We ran BEEF-vdW on neutral Ni on the Zn site (Ni_Zn) in tetragonal Zn2Ni4La (#139) (pure-element reservoirs, 28-atom supercell) (remark: doubtful: it includes the strain energy of another functional's geometry) and found that its ΔEf is 0.2 eV. We ran DFT-PBEsol on Pb substituting for Fe in B2 CoFe (Pm-3m) (1 in 16) and found that its cell length a is 2.828 Å, its average bond length at the dopant site (8 nearest neighbors) is 2.563 Å and its volumetric strain based on volume per atom is 2.806 %. When a neutral Se vacancy (6-fold site) in CaY6Se8 (Fm-3m) (60-atom cell, from the pure elements) is calculated with DFT-HSE06 (remark: doubtful: it includes the strain energy of another functional's geometry), the ΔEf is 3.9 eV. When P substituting for Te in Ag2HgGeS3Te (Cm) (1 in 4) is calculated with DFT-r2SCAN, the cell length a is 8.278 Å, the cell parameter along the b axis is 7.971 Å, the length of lattice vector c is 7.184 Å, the average bond length at the dopant site (4 nearest neighbors) is 2.419 Å and the volumetric strain based on volume per atom is -2.257 %.